First-principles data

RbBOF2 (Pnma) was studied in r2SCAN, where its formation energy equals -3.0 eV/atom.
CdCl2-type NiCl2 was studied in r2SCAN+U, where its formation energy equals -1.0 eV/atom. As measured, it has a formation enthalpy of -305.3 kJ/mol (298 K).
the rubidium copper uranium sulfide RbCuUS3 (Cmcm) was studied in r2SCAN, where its formation energy equals -1.5 eV/atom.
Within r2SCAN, the potassium silver copper fluoride K2AgCuF6 (C2/m) is found to have a formation energy of -2.2 eV/atom.
Within r2SCAN, the potassium copper iron sulfide K3Cu4Fe2S6 (C2/m) is found to have a formation energy of -0.8 eV/atom.
Within r2SCAN, Cs2RuH6Te (Imm2) is found to have a formation energy of -0.3 eV/atom.
the thallium thorium chloride Tl2ThCl6 (P21/c) was studied in r2SCAN+rVV10, where its formation energy equals -2.0 eV/atom.
Li2TeO4 (Imma) was studied in r2SCAN+rVV10, where its formation energy equals -1.7 eV/atom.